DFT results

TiRe4OsN2 (P-3m1) by r2SCAN meta-GGA -> density 17.37 g/cm³, energy above competing phases 75 meV/atom, cohesive energy 7.06 eV/atom, states at Fermi level 0.42 per eV per atom
NdRhGe3 (I4mm, No. 107) by r2SCAN meta-GGA -> density 7.95 g/cm³, energy above competing phases -11 meV/atom, states at Fermi level 0.30 per eV per atom
alpha-Sr2V2O7 (P-1) by r2SCAN meta-GGA -> density 4.04 g/cm³, energy above competing phases -33 meV/atom, cohesive energy 6.02 eV/atom
CuW3S4 (P-1, No. 2), NSP calculation by r2SCAN meta-GGA -> density 9.01 g/cm³, cohesive energy 5.45 eV/atom, states at Fermi level 0.613 per eV per atom
Ag2WSe4 (I-42m, No. 121) by vdW-DF-cx -> density 6.56 g/cm³, energy above competing phases 135 meV/atom
CaThPt3 (Cmmm, No. 65), NSP calculation by r2SCAN+rVV10 -> density 13.34 g/cm³, cohesive energy 6.53 eV/atom, states at Fermi level 0.314 per eV per atom
Rb2PtI4 (P4/mmm, No. 123) by r2SCAN+rVV10 -> density 4.72 g/cm³, energy above competing phases 46 meV/atom, cohesive energy 2.97 eV/atom
BaLaY2In4 (P4/mmm, No. 123) by DFT (PBE) -> density 6.22 g/cm³, energy above competing phases 7 meV/atom, cohesive energy 3.46 eV/atom, states at Fermi level 0.75 per eV per atom
PtPbBi (P213, No. 198) by r2SCAN+rVV10 -> density 13.27 g/cm³, energy above competing phases 57 meV/atom, cohesive energy 4.11 eV/atom, states at Fermi level 0.65 per eV per atom
CaZnGa2O5 (Cmcm, No. 63) by r2SCAN meta-GGA -> density 5.79 g/cm³, energy above competing phases 53 meV/atom, cohesive energy 4.84 eV/atom
PrRuSn (Pnma, No. 62) by r2SCAN meta-GGA -> density 8.70 g/cm³, energy above competing phases 58 meV/atom, states at Fermi level 0.58 per eV per atom
Pd3Bi2S2 (I213, No. 199) by r2SCAN meta-GGA -> density 9.02 g/cm³, energy above competing phases -2 meV/atom, cohesive energy 3.64 eV/atom, states at Fermi level 0.22 per eV per atom